KMgBiCl6 (P312), at 3 GPa
functional: BLYP
effective mass of electrons: 1.28 m0

delafossite AgAlO2 (R-3m), +1.5% uniaxial strain along [11-20], other dimensions held
functional: GGA-PBEsol
effective mass of electrons: 0.50 m0

ordered Sr0.25Ca0.75S (Cmmm)
functional: GGA-PBEsol
remark: doubtful
effective mass of electrons: 0.40 m0

H6InGaN2F6 (Cm), -2% biaxial strain in the (001) plane
functional: r²SCAN
effective mass of electrons: 0.55 m0